Calculated properties

formula & symmetry & system & functional & remark & result \\
\hline
PdAu$_3$ & P6$_3$/mmc, hexagonal & Co at the Pd position (Co$_{Pd}$), 1 in 6 & DFT (r2SCAN) & - & M$_{tot}$ per cell 2.127 μB; largest atomic spin magnetic moment 2.090 μB \\
W6PCl17 & Imm2 & neutral F interstitial, 24-atom cell & r2SCAN+rVV10 & doubtful: the result may have an error that comes from the set-up or the analysis & largest atomic spin magnetic moment 0.656 μB \\